DFT results

cubic Nd$_{3}$Te$_{4}$ (neodymium telluride) [I$\bar{4}$3d] | r2SCAN | density: 7.16 g/cm³ | energy above competing phases: 58 meV/atom | states at Fermi level: 0.69 per eV per atom; vs observed: density = 7.41 g/cm³ (cubic, theoretical density)
cubic BiPtSe (bismuth platinum selenide) [P2$_{1}$3] | r2SCAN+rVV10 | density: 11.80 g/cm³ | energy above competing phases: -32 meV/atom | cohesive energy: 4.15 eV/atom | states at Fermi level: 0.465 per eV per atom